DFT results

Formula  Symmetry  Method  Cell volume per atom [Å³ per atom]
LaAl<sub>3</sub>SiC<sub>4</sub>  Cm  HSEsol  12